First-principles data

Calculations on NaSrAs (F-43m) with DFT-PBEsol yield a mean electron mass of 0.17 electron masses.
With DFT-PBEsol, we obtain for Li2GaVO4 (I-4) a mean electron mass of 0.64 electron masses.
Calculations on LiIrS2 (P3m1) with DFT-PBEsol yield a mean electron mass of 0.48 electron masses.
Calculations on K2Li2SSe (P4mm) with WC yield a mean electron mass of 0.30 electron masses.
With BEEF-vdW, we obtain for Mo4Se5Te3 (P3m1) a mean electron mass of 0.74 electron masses.
With DFT-PBEsol, we obtain for PbHg2ZnS4 (I-42m) a mean electron mass of 0.34 electron masses.
With DFT-r2SCAN, we obtain for Ti4Pt4Si3Ge (P-43m) a mean electron mass of 0.56 electron masses.
Calculations on Cs4Rb2OTe2 (C2/m) with r²SCAN+D3(BJ)-ATM yield a mean electron mass of 0.35 electron masses.
Calculations on Cs2KRbAg2P2 (Pm) with AM05 yield a mean electron mass of 0.39 electron masses.
Calculations on BiSeO (I4/mmm) with DFT-HSE06 yield a mean electron mass of 0.28 electron masses.
With DFT-r2SCAN, we obtain for Cd2Zn4SeTe5 (P3m1) a mean electron mass of 0.12 electron masses.
With MVS, we obtain for YScIn2N4 (R-3m) a mean electron mass of 0.59 electron masses.
Calculations on CsLi2Sb (Fm-3m) with HSE12 yield a mean electron mass of 0.37 electron masses.
Calculations on SrPbHg2O2S2 (P3m1) with rev-vdW-DF2 yield a mean electron mass of 0.25 electron masses.
With DFT-r2SCAN, we obtain for Li4AgAu3Se4 (C2/m) (remark: doubtful: it relaxed to a cell whose proportions differ from the given one's by over 8%) a mean electron mass of 0.32 electron masses.
With DFT-r2SCAN, we obtain for Ag2CaPbCl6 (R3) a mean electron mass of 1.31 electron masses.
With DFT (LDA), we obtain for Rb2TeF4Br2 (I4/mmm) (remark: doubtful) a mean electron mass of 0.41 electron masses.
With vdW-DF3-opt2, we obtain for Rb2Pb2STe2 (C2/m) (remark: doubtful) a mean electron mass of 0.61 electron masses.
Calculations on ZrAuAl (F-43m) with rMGGAC yield a mean electron mass of 0.34 electron masses.
Calculations on LiIBr2 (R-3m) with TASK yield a mean electron mass of 0.47 electron masses.
With DFT (LDA), we obtain for MgCd2ZnSe4 (R3m) a mean electron mass of 0.08 electron masses.
Calculations on Al2InB2As5 (Cm) with MS0 yield a mean electron mass of 0.34 electron masses.
Calculations on CsPbBiI6 (P312) with PBEsol+D3(BJ) yield a mean electron mass of 0.59 electron masses.
Calculations on zinc tin trioxide (Amm2) with DFT-r2SCAN yield a mean electron mass of 0.26 electron masses.